Task: estimate the r²SCAN result for Al$_{2}$GaN$_{3}$ (space group #139).
Answer: CBM effective mass 0.49 m_0

Task: estimate the revTPSS result for rock-salt MgS (space group Fm-3m).
Answer: CBM effective mass 0.35 m_0